SOGGA11 gives Mo2CuAl (space group P4/mmm) a mean atomic volume of 14.7 A^3/atom.
r2SCAN meta-GGA gives TiHf₂GeC₄ (space group P3m1) a ρ of 7.644 g/cm³, a mean nearest-neighbour distance of 2.060 Å, a lattice parameter a of 3.456 Å, a c-axis lattice parameter of 11.04 Å and a mean bond length between the Ge site and its 4 nearest neighbours of 2.077 Å.
DFT (PBEsol) predicts that MnCaSi₂O₆ (space group R-3) has a Voigt–Reuss–Hill shear modulus of 32.98 GPa, a VRH-averaged elastic modulus E of 88.07 GPa, a C11 of 181.8 GPa, a C12 of 77.04 GPa, a C13 of 58.31 GPa and a C33 of 98.48 GPa.
r2SCAN meta-GGA gives CaSrNCl (space group P-3m1) a calculated VBM–CBM gap of 2.41 eV.
PET-MAD-S 1.6 (machine-learned potential) gives CaP (calcium monophosphide) (space group P-62m) a mean atomic volume of 24.2 A^3/atom.
r2SCAN meta-GGA predicts that AlIn₂Y₂N₅ (space group R-3m) has a softest optical mode frequency at q = 0 (negative if unstable) of 77.73 cm-1.
PET-MAD-S 1.6 (machine-learned potential) predicts that Pb₂TlCsCl₆ (space group R3) has a bulk modulus K of 20 GPa.
HSE12+SOC gives Al₂RhNi (space group P3m1) a mean atomic volume of 13.5 A^3/atom.
r2SCAN+rVV10 gives Sn₂MoSe₆ (space group C2/m) a ρ of 5.926 g/cm³, a mean nearest-neighbour distance of 2.639 Å, a lattice parameter a of 13.88 Å, a unit-cell parameter b of 3.703 Å, a c-axis lattice parameter of 9.064 Å and an angle β between the conventional lattice vectors a and c of 103.9 degrees.
PET-OMat-S (machine-learned potential) gives beta-zirconium monosilicide (space group Cmcm) (+2.4% [010] uniaxial strain, lateral dimensions fixed) (remark: without LO-TO splitting) an ω_max(Γ) of 371 cm-1.
r2SCAN+rVV10 gives InScSb₂S₆ (space group R3m) ((0001) biaxial strain, ε = +3%) a mean atomic volume of 24.0 A^3/atom.
HISS predicts that Cd₂SSe (space group I4₁/amd) ((001) biaxial strain, ε = -1.5%) has a calculated VBM–CBM gap of 0.96 eV.